Task: estimate the PBEsol ΔSCF on r2SCAN+rVV10 geometries result for a surface O atom (bonded to 2 Zn, and to Zn of the adsorbate; 0.3 Å above the adsorbate-free surface's top heavy atom) beside the adsorbed product of the step O-ZnEt* + OH → O-Zn(OH)* + Et (earlier: ZnEt2 binds at O-H and loses Et as C2H6) on hydroxylated wurtzite ZnO(0001) (5.6 bridging OH/nm²) (coverage = 0.92/nm2) (remark: its lab check passed, but had no case like this; the slab has an unscreened polarization field; the slab's own field lowers the top's lines by roughly 0.2 eV against the substrate's; the product may have lower forms).
Answer: O 1s binding energy (referenced to the vacuum level of the adsorbate-free surface, calibrated to one measured line) 532.56 eV and ΔBE(O 1s) vs. the substrate peak -0.97 eV

Q: What does HSE06 ΔSCF on r2SCAN+rVV10 geometries give for a surface O atom (bonded to H and 2 Zr, and to Hf of the adsorbate; 0.2 Å above the adsorbate-free surface's top heavy atom) beside the adsorbed product of the step O-Hf(NEtMe)3* + H2O → O-Hf(NEtMe)2(OH)* + HNEtMe (earlier: Hf(NEtMe)4 binds at O-H and loses NEtMe as HNEtMe) on OH-terminated m-ZrO₂(001) (7.5 bridging OH nm⁻²) (coverage = 0.93/nm2) (remark: its lab check passed, but had no case like this; the product may have lower forms)?
A: The O 1s binding energy (referenced to the vacuum level of the adsorbate-free surface, calibrated to one measured line) is 537.17 eV and the ΔBE(O 1s) vs. the substrate peak is 2.12 eV.

Task: estimate the PBEsol ΔSCF on r2SCAN+rVV10 geometries result for a surface O atom (bonded to 2 Hf, and to Si of the adsorbate; 0.1 Å above the adsorbate-free surface's top heavy atom) beside reacted SiBr4 (split into Br3Si (on Hf and O) and Br (on Hf)) on clean monoclinic HfO₂(-111) surface (coverage = 0.76/nm2) (remark: its lab check passed, but had no case like this; other products may be lower).
Answer: O 1s binding energy (referenced to the vacuum level of the adsorbate-free surface, calibrated to one measured line) 537.02 eV and ΔBE(O 1s) vs. the substrate peak 1.37 eV

Q: What does HSE06 ΔSCF on r2SCAN+rVV10 geometries give for a surface O atom (bonded to Si, and to P of the adsorbate; 0.4 Å below the adsorbate-free surface's top heavy atom) beside the adsorbed product of the step O-H* + P(NMe2)3 → O-P(NMe2)2* + HNMe2 on α-cristobalite SiO2(101) with 4.9 single silanols per nm² (coverage 0.61 per nm²) (remark: its lab check passed, but had no case like this; the product may have lower forms)?
A: The O 1s binding energy (referenced to the vacuum level of the adsorbate-free surface, calibrated to one measured line) is 537.98 eV and the ΔBE(O 1s) vs. the substrate peak is 0.03 eV.

Task: estimate the r2SCAN ΔSCF on r2SCAN+rVV10 geometries result for an O atom (bonded to H and O, and to Ga of the surface) of intact adsorbed H2O2 on clean (110)-oriented GaAs surface (coverage = 0.74/nm2) (remark: its lab check passed, but had no case like this; at best metastable, as a reacted form is lower; less sure, as electrons probably drifted into a level that the hole pulls down).
Answer: O 1s binding energy (referenced to the vacuum level of the adsorbate-free surface, calibrated to one measured line) 538.82 eV

Q: What does HSE06 ΔSCF on r2SCAN+rVV10 geometries give for an O atom (bonded to C, and to Ti of the surface) of intact adsorbed HCOOH on chlorinated rutile TiO2(110), with 2.6 terminal Cl and 2.6 bridging Cl per nm² (coverage = 0.87/nm2) (remark: its lab check passed, but had no case like this)?
A: The O 1s binding energy (referenced to the vacuum level of the adsorbate-free surface, calibrated to one measured line) is 538.82 eV and the ΔBE(O 1s) vs. the substrate peak is 2.15 eV.

Task: estimate the PBEsol ΔSCF on r2SCAN+rVV10 geometries result for a surface O atom (bonded to H, and to Si of the adsorbate; donating an H bond to O; 0.3 Å above the adsorbate-free surface's top heavy atom) beside reacted SiHCl3 (split into Cl3HOSi (with OH from the slab, with no bond to the surface) and H (on Si)) on (100) surface of Si₀.₅Ge₀.₅ with each dimer capped by OH at silicon and H at germanium, the groups alternating sides along the row (coverage = 0.82/nm2) (remark: its lab check passed, but had no case like this; one random arrangement of the alloy; other products may be lower).
Answer: O 1s binding energy (referenced to the vacuum level of the adsorbate-free surface, calibrated to one measured line) 536.87 eV

Task: estimate the PBEsol ΔSCF on r2SCAN+rVV10 geometries result for an O atom (in O2; bonded to O; accepting an H bond from N) of reacted O3 (split into H2NO (with NH2 from the slab, with no bond to the surface) and O2 (on Si)) on NH₂/NH-terminated β-Si₃N₄(10-10) with 4.5 NH₂ nm⁻² and 4.5 NH nm⁻² (coverage = 0.76/nm2) (remark: its lab check passed, but had no case like this; other products may be lower; less sure, as electrons probably drifted into a level that the hole pulls down).
Answer: O 1s binding energy (referenced to the vacuum level of the adsorbate-free surface, calibrated to one measured line) 536.47 eV

Task: estimate the PBEsol ΔSCF on r2SCAN+rVV10 geometries result for a surface O atom (bonded to H and 3 Al; donating an H bond to Cl; 0.1 Å above the adsorbate-free surface's top heavy atom) beside reacted HCl (split into Cl (on Al) and H (on O)) on bare α-Al₂O₃ (1-102) substrate (coverage = 0.82/nm2) (remark: its lab check passed, but had no case like this; other products may be lower).
Answer: O 1s binding energy (referenced to the vacuum level of the adsorbate-free surface, calibrated to one measured line) 537.77 eV and ΔBE(O 1s) vs. the substrate peak 1.65 eV